Al7N2As5 in Cm, Si substitutional on As (Si_As) (site 3 of 3), on 1 of 10 sublattice sites
functional: LAK
remark: doubtful
net spin magnetisation per cell: 0.234 μB
maximum spin magnetic moment on a single atom: 0.032 μB

GaAlTeSe in P3m1, neutral Se-on-Ga antisite defect (Se_Ga) (next to 1 Al and 3 Te), 48 atoms/cell
functional: r2SCAN+D3(BJ)
net spin magnetisation per cell: 1 μB
maximum spin magnetic moment on a single atom: 0.310 μB